[sX-LDA] barium dicarbide in C2/c: calculated smallest direct gap = 2.878 eV
[DFT (r2SCAN)] PbGe3Si in Imm2 (remark: without LO-TO splitting): highest zone-center phonon frequency = 420 cm⁻¹
[hybrid DFT (HSE06)] MgCd3S2Se2 in R3m, +2% biaxial strain in the (0001) plane: strain normal to the (0001) plane = -1.567 %
[MACE-MPA-0 (machine-learned potential)] WMoRh2 in Pmm2 (remark: without LO-TO splitting): highest zone-center phonon frequency = 194 cm⁻¹
[WC] TaNbCo2SiGe in I-4 (remark: doubtful: it includes the strain energy of another functional's geometry): energy of mixing from TaNbCo2Si2 and TaNbCo2Ge2 in the P-4m2 structure = -0.975 meV/atom
[hybrid DFT (HSE06)] Zr4PdAg3 in P4/mmm: density of states within about 0.2 eV of the Fermi level = 0.875 states/eV per atom
[HSE06+D3] Zr2PtS6 in P-3m1, +3% uniaxial strain along [1-100]: calculated band gap = 1.3 eV
[DFT (r2SCAN)] PdPtAgIn in I4/mmm: volume = 17 Å³ per atom